First-principles data

AgC4NH3I [P-1] | r²SCAN+rVV10 | elastic constant C45 -1.4 GPa | elastic constant C46 1.0 GPa | elastic constant C56 1.7 GPa
strontium manganese ruthenium oxide Sr6Mn2RuO12 [C2/m] | r²SCAN+U | 3d orbital population per Mn atom (occupied states) 4.9 | occupied Mn 3d band center relative to the Fermi level -4.57 eV | 4d orbital population per Ru atom (occupied states) 5.6 | occupied Ru 4d band center relative to the Fermi level -5.27 eV | 2p orbital population per O atom (occupied states) 5.2 | occupied O 2p band center relative to the Fermi level -3.35 eV
Pd5Cu3 intermetallic [Cmmm] | r²SCAN | bare intraband plasma frequency ħω_p 5.79 eV | minimum Drude plasma frequency over polarization directions 5.58 eV | −ε1/ε2 at 633 nm 0.68 | absorptance averaged over the solar spectrum in the opaque limit 30 % | light transmittance τv of a 10 nm layer 26 % | hyperbolic bandwidth 0.00 eV
Cu4AgIn [F-43m] | r²SCAN | minimum Cu–Cu interatomic distance 2.46 angstrom | first-neighbor distance r(Cu–Ag) 2.89 angstrom | first-neighbor distance r(Cu–In) 2.89 angstrom